Simulation summary

SiO2 on biaxially strained Si0.5Ge0.5(001) (in-plane lattice constant of Si), Si dangling bond (backed by two Si and one Ge, a model of the Pb1 centre) near the interface, 1.0 Å into the Si0.5Ge0.5 from interface 1, total charge 0, reaction: Si• + NH3 → Si-NH2 + H; RPBE (remark: one path at one site in one model; the bonds that change differ from those named; the released atom ends up bonded, not free; not checked against measurements); formation energy of the initial state from the neutral dangling bond and gas-phase NH3: 0.76 eV; transition-state energy relative to the isolated neutral dangling bond and gas-phase NH3: 2.36 eV
Ge dangling bond with two Ge and one O back bonds near the Ge(001)/GeO2 interface, 0.9 Å into the Ge from interface 1, total charge 0, reaction: Ge• + NH3 → Ge-NH2 + H; HISS (remark: one path at one site in one model; the dangling bond's spin starts on another atom; the bonds that change differ from those named; the released atom ends up bonded, not free; not checked against measurements); formation energy of the initial state from the neutral dangling bond and gas-phase NH3: -0.63 eV; transition-state energy relative to the isolated neutral dangling bond and gas-phase NH3: 1.27 eV; formation energy of the final state from the neutral dangling bond and gas-phase NH3: 0.82 eV